| Compound | Symmetry | observed | Method | Result |
|---|---|---|---|---|
| K5Cu4O7(O2) | P1, #1 | - | r2SCAN meta-GGA | mass density 3.15 g/cm^3; formation energy ΔE_cp relative to the most competing phases 99 meV per atom; cohesive energy E_c 3.59 eV atom⁻¹; total DOS at the Fermi energy 0.23 per eV per atom |
| Sr2C2S | Cmme, #67 | - | r2SCAN meta-GGA | mass density 3.33 g/cm^3; formation energy ΔE_cp relative to the most competing phases 32 meV per atom; cohesive energy E_c 5.39 eV atom⁻¹ |
| CsRbNaAs7 | P1, #1 | - | r2SCAN meta-GGA | mass density 3.55 g/cm^3; formation energy ΔE_cp relative to the most competing phases 57 meV per atom; cohesive energy E_c 2.65 eV atom⁻¹ |
| kagome metal potassium vanadium antimonide | - | - | r²SCAN+rVV10 | mass density 5.73 g/cm^3; formation energy ΔE_cp relative to the most competing phases 25 meV per atom; cohesive energy E_c 3.60 eV atom⁻¹; total DOS at the Fermi energy 0.32 per eV per atom |
| chalcopyrite CdSnAs2 | I-42d | density = 5.72 g/cm³ (chalcopyrite) | r²SCAN+rVV10 | mass density 5.66 g/cm^3; formation energy ΔE_cp relative to the most competing phases -53 meV per atom; cohesive energy E_c 2.91 eV atom⁻¹ |
| IrCu | P-6m2 | - | r2SCAN meta-GGA | mass density 16.08 g/cm^3; formation energy ΔE_cp relative to the most competing phases 122 meV per atom; cohesive energy E_c 5.39 eV atom⁻¹; total DOS at the Fermi energy 0.85 per eV per atom |
| BaGdCuSe3 | Cmcm, #63 | - | GGA-PBE | mass density 6.19 g/cm^3; formation energy ΔE_cp relative to the most competing phases -63 meV per atom; cohesive energy E_c 4.43 eV atom⁻¹ |
| V2OsB2 | P4/mbm, #127 | - | r2SCAN meta-GGA | mass density 10.40 g/cm^3; formation energy ΔE_cp relative to the most competing phases 53 meV per atom; cohesive energy E_c 6.65 eV atom⁻¹; total DOS at the Fermi energy 0.64 per eV per atom |